First-principles data

r²SCAN gives lithium borocarbide (LiBC) (P6_3/mmc) a B_0 of 159 GPa.

r2SCAN+DMFT at 600 K with a fixed double counting, paramagnetic, from the conductivity under 0.5 eV gives Mn4Al11 (P-1) a plasma energy from the DMFT conductivity integrated up to 0.5 eV of 2.07 eV.

rev-vdW-DF2 predicts that HfSeI (Pmmn) has a net magnetic moment μ of 0.00 μB/atom.

r²SCAN gives a WZ gallium(III) arsenide(11-20) slab a surface energy per unit area of 0.63 J m-2. Experimentally, GaAs (zinc-blende, F-43m) has a surface energy of 0.86 J/m² ((110) face).

r²SCAN predicts that MgCu2SiTeS3 (Cm) has a net magnetic moment μ of 0.00 μB/atom.

HSE predicts that SrP (P-62m) has a calculated minimum direct band gap of 1.84 eV.

the Boltzmann equation for a metal (on r2SCAN's electron-phonon coupling, with PBEsol's spin-orbit correction) gives indium antimony telluride (In3SbTe2) (Immm) an electronic mean free path ℓ at room temperature from r²SCAN, with any spin–orbit coupling correction included of 10.0 nm, a phonon-limited electrical resistivity at room temperature of 18.29 μΩ·cm, a r2SCAN square-wire resistivity ρ (w = 8 nm, T = 300 K, any SOC correction included) of 27.3 μΩ·cm, an electron Drude lifetime τ_D at room temperature from r2SCAN, with spin–orbit correction if any of 8.4 fs, a maximum-to-minimum directional resistivity ratio from r2SCAN with any spin-orbit coupling correction of 1.30 and an electrical resistivity due to phonon scattering at room temperature in the direction of highest conductivity (r²SCAN plus any spin-orbit coupling correction) of 16.14 μΩ·cm.

Boltzmann equation in PET-MAD, on a structure that the potential relaxed and DFT didn't predicts that Y2O2S (P-3m1) (temperature: 300) has a proportion of lattice thermal conductivity due to interband phonon tunnelling at room temperature (Boltzmann transport, machine-learned interatomic potential) of 0.92 %, a MLIP-BTE ratio of four-phonon to total scattering for heat-conducting modes at room temperature of 3.9 %, a phonon mean free path at which the normalized cumulative κ_L reaches 0.5 (BTE with an MLFF, T = 300 K) of 42.7 nm, an a-axis lattice thermal conductivity at room temperature (BTE, machine-learned potential) of 15.45 W m⁻¹ K⁻¹, a b-axis lattice thermal conductivity at room temperature (machine-learned interatomic potential, phonon BTE) of 15.45 W m⁻¹ K⁻¹ and a lattice thermal conductivity κ_L in the c direction at room temperature from the phonon BTE with a machine learning interatomic potential of 10.95 W m⁻¹ K⁻¹.

r2SCAN, from the elastic constants gives gadolinium titanium tantalate (GdTiTaO6) (P312) a compressional wave speed in the polycrystal of 6.13 km/s, a S-wave velocity V_S of the polycrystalline aggregate of 3.24 km/s and an elastic Debye temperature of 457 K.

r2SCAN+rVV10 gives Sn3SrTe4 (P4/mmm) a formation enthalpy of -0.69 eV/atom.

r²SCAN predicts that a Ta3NdO9(10-2) slab (P2_1/m) (remark: 4f levels left out) has a VBM depth below vacuum of 6.98 eV.

Boltzmann equation in r2SCAN gives Ca2O2F2 (C2/m) a relative coherence contribution to the lattice thermal conductivity at room temperature (BTE, r2SCAN) of 4.34 %, a κ_ph anisotropy (most conductive over least conductive direction) at room temperature in r2SCAN of 1.27, a lattice thermal conductivity along the least conductive direction at room temperature (r2SCAN) of 8.25 W m⁻¹ K⁻¹, a mean relative phonon linewidth at room temperature (r2SCAN) of 1.9 % and a Tr(κ_L)/3 at room temperature from DFT (r2SCAN) and the Boltzmann transport equation of 9.50 W m⁻¹ K⁻¹.

revTPSS gives La4Sb2Te (I-42d) a density ρ of 6.90 g/cm³ and a density of states at the Fermi level of 0.94 per eV per atom.

OFR2 gives fcc cobalt metal a density ρ of 9.31 g/cm³ and a density of states at the Fermi level of 1.06 per eV per atom. As measured, it has a density of 8.7 g/cm³ (α, fcc, high-temperature phase).

r2SCAN with independent particles and HSE06's gap, at long wavelengths gives CdTi(BO3)2 (R-3) a zero-frequency birefringence at the independent-particle level of 0.098 and a zero-frequency IPA refractive index n(0) of 1.97.

r²SCAN gives Ho3N2Se (P6_3/mmc) a density ρ of 9.81 g/cm³, a decomposition energy ΔE_d (compound minus competing phases) of 17 meV/atom and a density of states at the Fermi level of 0.18 per eV per atom.